{"compound": "CdBiS₂I", "space_group": "C2/m, #12", "method": "GGA-PBEsol", "volume [A^3/atom]": 26}
{"compound": "Ta₂NbMo₃", "space_group": "R-3m, #166", "method": "LAK", "volume [A^3/atom]": 18}
{"compound": "Ti₂MoZr₆N₃", "space_group": "C2/m, #12", "system": "[010] axis strained uniaxially by -3%", "method": "HSE06 hybrid DFT", "volume [A^3/atom]": 16}
{"compound": "MgCd₂Hg₂Se₅", "space_group": "I-4m2, #119", "system": "[110] axis strained uniaxially by -3.6%", "method": "GGA-PBEsol", "volume [A^3/atom]": 28}
{"compound": "CaB₂HfO₆", "space_group": "R-3c, #167", "system": "-2.4% isotropic strain within the (0001) plane", "method": "GGA-PBEsol", "volume [A^3/atom]": 11}
{"compound": "VNbMoP₃", "space_group": "R3, #146", "system": "+0.8% isotropic strain within the (0001) plane", "method": "r2SCAN+D3(BJ)-ATM", "volume [A^3/atom]": 15}
{"compound": "InAl₄SbAs₄", "space_group": "R3m, #160", "system": "-0.5% isotropic strain within the (11-20) plane", "method": "GGA-PBEsol", "volume [A^3/atom]": 25}
{"compound": "Pd₂InGa", "space_group": "Cmmm, #65", "method": "SevenNet-0 (machine-learned potential)", "volume [A^3/atom]": 17}